DFT results

Te3SeO8 (001) on top of Ge (110), fit 2 was studied in r²SCAN+rVV10 with HSE06 band edges, where its VBO (film − the substrate) equals -3.01 eV and its CBO (film − the substrate) equals 0.236 eV. Within r²SCAN+rVV10 with HSE06 band edges, Rb2HgO2 (101) on top of monoclinic BiVO4 (110) is found to have a VBO (film − the substrate) of 0.491 eV and a CBO (film − the substrate) of 0.745 eV.